Within r2SCAN, SrTa2O6 [P4/mmm, no. 123] is found to have a density ρ of 7.35 g/cm³, an E_compound − E_competing phases of 27 meV atom⁻¹ and a cohesive energy of the solid of 7.13 eV atom⁻¹. Within r2SCAN+rVV10, Mg2CdSb2 [P4_2/nmc, no. 137] is found to have a magnetization M of 0.0 μ_B/atom. Within r2SCAN, Cu2Be7SnTe10 [P-42_1m, no. 113] is found to have a bulk modulus B_0 of 57 GPa. the Ta3Ge(0 0 1) surface [Cmcm, no. 63] was studied in r2SCAN, where its surface energy per unit area equals 2.7 J/m2. Sr8Sb4SeS [I-4] (carriers: both) was studied in HSE06 with spin-orbit coupling where it matters, averaged at 300 K, where its average hole effective mass (HSE06) equals 0.44 m₀. Within r2SCAN+rVV10, GaGe2SbTe6 [P1] is found to have a magnetization M of 0.0 μ_B/atom. HfCu4Si2 [P4_2/mnm, no. 136] was studied in r2SCAN, where its density ρ equals 8.74 g/cm³, its E_compound − E_competing phases equals -14 meV atom⁻¹, its cohesive energy of the solid equals 4.80 eV atom⁻¹ and its Fermi-level density of states equals 0.32 per eV per atom. the α-CF4(1 0 -1) surface [C2/c, no. 15] was studied in r2SCAN+rVV10, where its surface energy per unit area equals 0.1 J/m2.